Calculations on SrCaO4 [C2] with PBEsol yield a minimum optical phonon frequency ω_min at the Γ point (imaginary modes negative) of 130.8 cm^-1, an average electronic part of the relative permittivity of 3.454, an average κ_L at 300 K of 5.533 W/m-K, a directionally averaged lattice thermal conductivity at 300 K without isotope scattering of 5.553 W/m-K and a static refractive index n(0) averaged over directions of 1.859.